Calculated properties

| Formula | Space group | Case | Functional | Remark | Ionisation energy [eV] | experimental value |
|---|---|---|---|---|---|---|
| AgCoCl₃ | - | neutral vacant Co site (VCo) in a sheet, cell size N_atoms = 20 | HSE06 | not the ground state; doubtful | 7.4 | - |
| Li₂InSbSe₄ | No. 119 | (100) surface plane, thickness t = 5.6 Å | LDA | - | 5.1 | - |
| LaPbSbO6 | P312 | (11-20) surface, 8.2 Å film | PBEsol | - | 6.8 | - |
| InGa₂P₂Sb | No. 8 | (010) surface plane, thickness t = 6.2 Å | HSE06 | - | 5.5 | - |
| In₃Al₂N₃P₂ | No. 8 | (010) surface plane, thickness t = 3.6 Å | optB88-vdW | - | 5.6 | - |
| MgSnGe2O6 | C2/c | (001) surface, 10.7 Å film | PBEsol | - | 6.0 | - |
| TlGaSe2 | I4/mcm | (100) surface, 15.9 Å film | PBEsol | - | 5.6 | - |
| Ti2GeO6 | P42/mnm | (001) surface, 17.6 Å film | TASK | - | 6.1 | - |
| HBiSe₂O₆ | No. 9 | two-dimensional structure, N = 2 layers | HSEsol+SOC | doubtful | 6.8 | - |
| SrYAgSSe2 | Cmcm | (110) surface, 3.9 Å film | PBEsol | - | 4.8 | - |
| LiMgN | No. 216 | (110) surface plane, thickness t = 3.5 Å | PBEsol | - | 3.4 | - |
| SnGeBi₄Te₈ | - | Sb replacing Bi (SbBi) (site 1 of 2) in a sheet, Sb doping level: 12.5% | HSE06 | - | 5.2 | - |
| Ca₅MgS₆ | No. 12 | (010) surface plane, thickness t = 17.7 Å | PBEsol | - | 4.4 | - |
| CsIF | I4/mmm | (110) surface, 6.2 Å film | PBEsol+D3 | - | 5.0 | - |
| CuC₃NH₄I | - | neutral vacant H site (VH) (site 4 of 4) in a sheet, cell size N_atoms = 40 | r2SCAN+rVV10 | - | 4.5 | - |
| Rb₂CdF₂Cl₂ | - | film, in (100) orientation,, about 9 Å thick, orientation given in the ordered crystal's axes, with copper in place of the outermost cadmium | r²SCAN | - | 5.6 | - |
| Ga₄Se₃S | No. 12 | two-dimensional structure, N = 3 layers | HISS+SOC | doubtful | 6.1 | - |
| Zr2TiSe6 | - | sheet | HISS | - | 6.3 | - |
| HNiOCl | No. 160 | (010) surface plane, thickness t = 8.1 Å | HISS | - | 8.1 | - |
| HgSe | No. 59 | (100) surface plane, thickness t = 10.8 Å | HSE06 | - | 6.0 | HgSe (F-43m): ionisation energy = 5.8 eV (photoelectric threshold) |
| RbNaCdO₂ | - | film, in (001) orientation,, ~7 Å thick, indexed on the ordered crystal's axes | PBEsol | - | 3.7 | - |
| Cd₅S₂Se₃ | No. 119 | (100) surface plane, thickness t = 6.3 Å | HSE06 | - | 6.2 | - |
| InGa₅Te₃Se₃ | No. 8 | two-dimensional structure, 1 ML | r2SCAN+D3(BJ)+SOC | doubtful | 5.3 | - |
| Hf₃TiS₄Se₄ | No. 8 | two-dimensional structure, 1 ML | HSE06+D3 | - | 6.2 | - |
| HgGeSb₂ | No. 122 | (110) surface plane, thickness t = 9.0 Å | GAM | - | 4.5 | - |
| ZrSnTe₄ | No. 36 | two-dimensional structure, N = 2 layers | r2SCAN+D3(BJ) | - | 4.7 | - |
| NaAlSe₂ | No. 140 | (100) surface plane, thickness t = 15.1 Å | r²SCAN | - | 6.4 | - |
| CdHg₂ZnS₄ | No. 121 | (100) surface plane, thickness t = 14.3 Å | r²SCAN | - | 6.5 | - |
| VCdI₄ | - | neutral vanadium on the I site (next to 1 Cd and 2 V) in a sheet, cell size N_atoms = 36 | PBEsol | doubtful | 4.5 | - |
| FeBi₂HfO₆ | No. 14 | (010) surface plane, thickness t = 9.0 Å | PBEsol | - | 4.0 | - |
| MgHgS₂ | No. 33 | (010) surface plane, thickness t = 12.2 Å | r²SCAN | - | 6.3 | - |
| Cd₂HgS₃ | No. 36 | (010) surface plane, thickness t = 7.2 Å | r²SCAN | - | 6.1 | - |